DFT results

1. SbAsSe4 in P-1: rev-vdW-DF2 (remark: doubtful: this method may have relaxed the cell to another structure than the given one) hole effective mass (harmonic mean over directions) 0.269 m₀
2. C4H5N3Se in P-1, #2, using the C4H5N3S cell parameters: HSE03+SOC (remark: doubtful) hole effective mass (harmonic mean over directions) 2.721 m₀
3. C18H8N4O2 in C2/m, #12, external pressure of 6 GPa: r²SCAN+D3(BJ) hole effective mass (harmonic mean over directions) 1.530 m₀
4. ruthenium tetraphosphide in C2221, #20: TASK hole effective mass (harmonic mean over directions) 0.348 m₀
5. corundum-type In2O3 in R-3c, +4.5% shear strain between [1-100] and [11-20]: BLYP (remark: doubtful) hole effective mass (harmonic mean over directions) 1.567 m₀
6. MgGeO3 in P21/m, -3% uniaxial strain along [010]: rev-vdW-DF2 hole effective mass (harmonic mean over directions) 3.625 m₀, strain energy per atom 10.23 meV atom⁻¹, σ (uniaxial, tension positive) -8.845 GPa
7. GaBr2I in C2/m, on the lattice of ScBr2I: LDA (remark: doubtful) hole effective mass (harmonic mean over directions) 1.296 m₀
8. Al4 Ga1 In1 Se6 in Cm, #8, +1.12% shear, axes [010] and [001]: SCAN+rVV10 hole effective mass (harmonic mean over directions) 1.344 m₀
9. NaYbO2 in R-3m: SCAN+rVV10 (remark: doubtful) hole effective mass (harmonic mean over directions) 0.949 m₀
10. Al1 Ga1 S4 Zn1 in I-4, #82: r²SCAN+rVV10 hole effective mass (harmonic mean over directions) 0.556 m₀
11. Rb4NaLiB2P4 in Cm: r2SCAN hole effective mass (harmonic mean over directions) 1.273 m₀, median optical excitation energy 4.660 eV
12. hexagonal La2O3 in P-3m1, +4.5% shear strain between [1-100] and [0001]: PBEsol+D3(BJ) (remark: doubtful) hole effective mass (harmonic mean over directions) 1.436 m₀
13. F2 H4 K3 Tl3 in C2, #5, using the Cs3K3H4F2 cell parameters: HSE12s (remark: doubtful) hole effective mass (harmonic mean over directions) 0.622 m₀
14. Cl4 H2 Sn2 in P21/c, #14, external pressure of 1 GPa: LDA hole effective mass (harmonic mean over directions) 1.305 m₀
15. C10H4Cl2N2S in P-1, #2, external pressure of 3 GPa: mTASK (remark: doubtful) hole effective mass (harmonic mean over directions) 1.381 m₀
16. SnGaBO4 in Pnma: r2SCAN hole effective mass (harmonic mean over directions) 1.792 m₀
17. ordered Cs0.5Rb1.5Cd2OTe2 in P1, #1: r2SCAN hole effective mass (harmonic mean over directions) 0.548 m₀
18. Ge3 S8 Sr2 in C2/m, #12: PBEsol (remark: doubtful) hole effective mass (harmonic mean over directions) 0.957 m₀
19. B2 cesium bromide, -0.8% (110) biaxial strain: r2SCAN (remark: doubtful) hole effective mass (harmonic mean over directions) 1.209 m₀
20. C6H9TlF3NO in P21/c, #14: optPBE-vdW (remark: doubtful) hole effective mass (harmonic mean over directions) 6.728 m₀
21. Na2 P1 S2 Sc1 Se2 in P2/m, #10: PBEsol hole effective mass (harmonic mean over directions) 0.321 m₀
22. C20H18 in C2, #5: r²SCAN+rVV10 hole effective mass (harmonic mean over directions) 3.049 m₀
23. Cu2ZnTiS4 in I-4: PBEsol (remark: doubtful) hole effective mass (harmonic mean over directions) 1.093 m₀
24. orthorhombic barium titanate: PBEsol+D3(BJ)-ATM (remark: doubtful) hole effective mass (harmonic mean over directions) 1.167 m₀